First-principles data

When CsCl-type BeNi is calculated with PBE, the formation energy is -0.47 eV per atom. In the lab, CuBr (F-43m) shows a formation enthalpy of -105 kJ/mol (zincblende, 298 K). We ran r2SCAN on γ-CuBr [#216] and found that its formation energy is -0.33 eV per atom.